Simulation summary

V3Al3N8 (P-6), +2.25% shear strain between [1-100] and [0001] | LDA | average nearest-neighbor distance: 1.766 Å | shortest N nearest-neighbour distance: 1.720 Å | maximum first-shell N–neighbour separation r_max: 1.911 Å
Mg2HgZnO4 (P4mm), +1.2% shear strain between [110] and [001] | PBE | average nearest-neighbor distance: 2.069 Å | shortest Mg nearest-neighbour distance: 2.009 Å | maximum first-shell Mg–neighbour separation r_max: 2.146 Å